Computed values

We ran LDA (VWN) on the (0001) surface of hexagonal La2O3 in P-3m1 (18.1 Å film) and found that its calculated band gap Eg is 3.9 eV. When bulk La2O3 (P-3m1) is measured, the band gap is 6.0 eV (indirect, approximate).

When neutral Te on the Sn site in ZrSnTe4 in P2/m (24-atom cell) is calculated with LDA, the DOS within ~0.4 eV of EF is 0.495 states/eV per atom.

We ran LDA on a (100) slab of CoNiB2 in P21/m (11.1 Å film) and found that its DOS within ~0.2 eV of EF is 0.591 states/eV per atom.

When a neutral O interstitial in Zn3InAlO6 in R3m (33-atom cell) is calculated with PBEsol, the largest displacement magnitude among host-lattice atoms is 0.693 Å.

When HfTi3 in P4/mmm is calculated with PBE, the a-axis length is 3.002 Å and the lattice constant c is 8.296 Å.

When HfTiSi4 in Amm2 is calculated with PBEsol, the DOS within ~0.4 eV of EF is 0.271 states/eV per atom.

We ran LDA on the (010) surface of BaSrCuO3 in Imm2 (6.0 Å film) and found that its E_vac − EF is 3.1 eV.

We ran r2SCAN+D3(BJ)-ATM on N-site C (next to 1 Ga) in Sr6AlGaN6 in P-6 (1 in 12) and found that its net spin magnetic moment per cell is 1 μB and its maximum atom-resolved spin moment is 0.462 μB.